Calculations on a tetragonal BaFe₂As₂(100) slab (11.7 Å film) with DFT-PBEsol (remark: doubtful) yield a density of states within about 0.2 eV of the Fermi level of 1.144 states/eV per atom.